crystal & symmetry & case & theory & remark & result \\
\hline
TiN/o-ZrO$_{2}$/TiN stack in short circuit ((001)-oriented Pca2_1 film, Ti-terminated (111) electrodes) & - & 8 cation planes thick, rock-salt TiN strained to fit the film, abrupt single-domain model, polarization counted from cubic fluorite, with 1/2 O added for each outermost cation at its top interface, at the bottom electrode & LDA on r2SCAN+rVV10 geometries & the same calculation in r2SCAN+rVV10 missed its lab check; a band edge is near the Fermi level in r2SCAN+rVV10, so carriers may spill into the film; electrons in the film probably pin an interface's barrier; includes any change in the interface's bonding & change in the electron barrier on polarization switching (pointing away from the electrode minus toward it) 0.51 eV \\
(10-14) MnCl$_{2}$ surface & - & reaction Mn* + SMe2(g) → Mn(SMe2)* at a top Mn atom (originally bonded to 5 Cl), 1.58 nm² cell & r2SCAN+rVV10 & not checked against measurements & reaction energy of the ligand's uptake -0.98 eV \\
bare Re(0001) & - & ordered monolayer of the amine C10H6F17N (R-NH2 → RNH2*, R = 1H,1H,2H,2H-perfluorodecyl), 2.54 molecules per nm², 1 per cell & rev-vdW-DF2 & this kind of calculation missed its lab check; such changes were mostly too negative & change in work function on coating -1.32 eV \\
F-covered α-cristobalite SiO$_{2}$(101), 4.9 F per nm² & - & etch step (*O)SiF3 + Cl(g) → *O• + SiClF3(g) (Cl• breaking the last Si-O back bond, from the Si side; once the site has reacted with 2 HF), 1.63 nm² cell & r2SCAN+rVV10 & without the halogen atom's spin-orbit coupling & zero-point correction to the transition-state energy (relative to the separated reactants) -0.03 eV; zero-point correction to the adsorption energy before reaction 0.02 eV; zero-point correction to the reaction energy (from the separated reactants to the separated products) -0.04 eV \\
bare β-Ga2O3(010) & - & N atom (bonded to 2 C and Hf) of intact adsorbed Hf(NMe2)4, coverage 0.73 per nm² & HSE06 ΔSCF on r2SCAN+rVV10 geometries & its lab check passed, but had no case like this; the surface is metastable, as it has a lower form; partly dissociated, with a bond stretched by over 18%; a bond of the surface opens & core-level N 1s binding energy (from the vacuum level of the adsorbate-free surface, calibrated to one measured line) 403.65 eV \\
3C-SiC & F-43m & Zn on Si's site, net spin 2 μB at charge 0 and 1 μB at charge -1 & r2SCAN + one-dimensional multiphonon theory with HSE06 coupling & the carrier changes its orbital on the way; from an extrapolated curve; such values missed their lab check badly, and real capture can be far faster & direct multiphonon capture cross-section at 300 K (electron capture at charge 0) 1.4e-21 cm² \\
Sn-O bond breaking by HF(aq) in SnO$_{2}$ modeled as a Sn(OH)$_{3}$-OSn(OH)$_{3}$ cluster & - & 1 further explicit water, etchant at 1 mol/L, a path on which the metal first binds the new group & r2SCAN-D4/SMD//B3LYP-D4 & this method missed its lab check; includes the metal's uptake of water; the metal may hold too few waters; forms with a further bridge, which can be much lower, were left out & Gibbs energy of the product complex relative to the separated reactants (25 °C) -41.8 kJ/mol \\
fcc Ir(111)/TaN(111)/fcc Ir(111) junction with 7 atomic layers of N-terminated rock-salt TaN & - & listed from the bottom up, matched at 4:3:4 surface cells, strained by up to 0.7%, each crystal's close-packed rows turned from the last one's by 30° then 30°, the two leads aligned & RPBE & the same calculation in r2SCAN missed its lab check; an idealized interface; a layer is distorted or partly rebuilt; counted to the lower form of the bare face & work of adhesion (between the lower Ir and the TaN) 1.74 J/m²; work of adhesion (between the TaN and the upper Ir) 1.74 J/m² \\
zinc-blende indium(III) phosphide & - & selenium-vacancy pair (SeP–VIn), charge -1, spin 1/2, about Cs symmetry, nucleus: In with 4 P at 2.54 to 2.57 Å, 2.55 Å from the atom with the most spin, mean of 2 alike & r2SCAN on HSE06 geometries & - & net spin on the atom (in its Voronoi cell) 0.002 electrons \\
Ta(CH$_{3}$)$_{2}$(NH)Cl adsorbed on the N termination of epsilon-TaN(10-11) & - & - & r2SCAN+rVV10//rev-vdW-DF2 & the same calculation in rev-vdW-DF2 missed its lab check; some starts fell apart, so it may be short-lived & formation energy (against Ta(s), CH4(g), HCl(g), NH3(g) and H2(g)) -3.93 eV \\
anion-substituted WZ Al$_{0.75}$Sc$_{0.25}$N ([As] = 8.33% of anions) & - & stress-free, one quasi-random Al36Sc12N44As4 cell, uniform polarization reversal through the layered hexagonal structure & r2SCAN+rVV10 & - & mean travel of the anions relative to the cations 1.039 Å; effective charge of an anion over its travel -2.98 e \\
iridium dioxide & P4$_{2}$/mnm, #136 & molybdenum diffusion by exchange with a vacancy, on Ir's site, paired with a vacancy of Ir, rich limits set by the pure elements or spontaneous vacancies, ignoring other compounds & optB86b-vdW on r2SCAN geometries & the same calculation in r2SCAN missed its lab check; a lower path may be missing; diffusion in real samples may be far faster & activation energy of diffusion with equilibrium vacancies (Ir-rich) 6.76 eV; activation energy of diffusion with equilibrium vacancies (O-rich) 3.92 eV \\